With isotropic Eliashberg theory in PBEsol, we obtain for pyrite-type palladium diselenide a superconducting T_c within the isotropic approximation to Eliashberg theory of 7.8 K.